{"compound": "HfMoSi", "space_group": "F-43m", "system": "wavelength: 633, thickness: 10", "method": "DFT (PBE)", "minimum plasma frequency over polarization directions [eV]": 4.72, "reflectance R at λ = 633 nm [%]": 61, "plasmonic FOM (−Re ε/Im ε) at 633 nm": 0.29, "perceptual lightness L*": 80, "CIELAB red–green component": 4, "CIE 1976 colour parameter b*": -7}
{"compound": "SrCdC4", "space_group": "Fmmm", "system": "wavelength: 450, thickness: 10", "method": "DFT (r2SCAN)", "minimum plasma frequency over polarization directions [eV]": 1.41, "intermediate-to-maximum principal plasma frequency ratio": 0.99, "reflectance R at λ = 450 nm [%]": 46, "plasmonic FOM (−Re ε/Im ε) at 450 nm": 0.23, "perceptual lightness L*": 79, "CIELAB red–green component": -1}
{"compound": "CaIr2Si2", "space_group": "I4/mmm", "system": "wavelength: 800, thickness: 10", "method": "DFT (PBEsol)", "minimum plasma frequency over polarization directions [eV]": 4.15, "intermediate-to-maximum principal plasma frequency ratio": 0.81, "reflectance R at λ = 800 nm [%]": 55, "plasmonic FOM (−Re ε/Im ε) at 800 nm": 0.00, "perceptual lightness L*": 74, "CIELAB red–green component": -4}
{"compound": "Sn3Sb2Te3", "space_group": "P4/mmm", "system": "wavelength: 633, thickness: 10", "method": "DFT (PBE)", "minimum plasma frequency over polarization directions [eV]": 1.50, "reflectance R at λ = 633 nm [%]": 77, "plasmonic FOM (−Re ε/Im ε) at 633 nm": 0.88, "perceptual lightness L*": 91, "CIELAB red–green component": 0.00, "CIE 1976 colour parameter b*": -2}
{"compound": "RbK2Te3", "space_group": "Cmcm", "method": "r2SCAN+rVV10", "minimum plasma frequency over polarization directions [eV]": 0.37, "solar absorptivity of a planar surface [%]": 62, "plasmonic FOM (−Re ε/Im ε) at 633 nm": 3.62, "reflectance R at λ = 633 nm [%]": 39, "visible light transmission (VLT) at 10 nm film thickness [%]": 97, "difference in reflectivity between polarization directions at a wavelength of 633 nm [points]": 85}
{"compound": "Zn3F7", "space_group": "Pmmm", "method": "r2SCAN+rVV10", "minimum plasma frequency over polarization directions [eV]": 0.33}
{"compound": "LuCBr", "space_group": "C2/m", "method": "r2SCAN+rVV10", "minimum plasma frequency over polarization directions [eV]": 0.40, "solar absorptivity of a planar surface [%]": 54, "plasmonic FOM (−Re ε/Im ε) at 633 nm": 0.00, "reflectance R at λ = 633 nm [%]": 35}
{"compound": "CaScO2", "space_group": "I41/amd", "method": "DFT (r2SCAN)", "minimum plasma frequency over polarization directions [eV]": 4.45, "solar absorptivity of a planar surface [%]": 28, "plasmonic FOM (−Re ε/Im ε) at 633 nm": 4.39, "reflectance R at λ = 633 nm [%]": 85, "visible light transmission (VLT) at 10 nm film thickness [%]": 90, "difference in reflectivity between polarization directions at a wavelength of 633 nm [points]": 9}
{"compound": "Zr3InC", "space_group": "Pm-3m", "system": "wavelength: 450, thickness: 10", "method": "DFT (PBEsol)", "minimum plasma frequency over polarization directions [eV]": 3.19, "reflectance R at λ = 450 nm [%]": 60, "plasmonic FOM (−Re ε/Im ε) at 450 nm": 0.12, "perceptual lightness L*": 78, "CIELAB red–green component": -5, "CIE 1976 colour parameter b*": -7}
{"compound": "NiPd2Te6", "space_group": "P-3m1", "system": "wavelength: 633, thickness: 10", "method": "r2SCAN+rVV10", "minimum plasma frequency over polarization directions [eV]": 4.81}
{"compound": "Ca2PtAuAs2", "space_group": "P-6m2", "system": "wavelength: 633, thickness: 10", "method": "r2SCAN+rVV10", "minimum plasma frequency over polarization directions [eV]": 1.01, "reflectance R at λ = 633 nm [%]": 41, "plasmonic FOM (−Re ε/Im ε) at 633 nm": 0.00, "perceptual lightness L*": 70, "CIELAB red–green component": 0.00, "CIE 1976 colour parameter b*": 6}
{"compound": "Mg2PtCd", "space_group": "Fm-3m", "system": "wavelength: 633, thickness: 10", "method": "DFT (PBE)", "minimum plasma frequency over polarization directions [eV]": 7.52, "reflectance R at λ = 633 nm [%]": 81, "plasmonic FOM (−Re ε/Im ε) at 633 nm": 1.52, "perceptual lightness L*": 92, "CIELAB red–green component": -2, "CIE 1976 colour parameter b*": 7}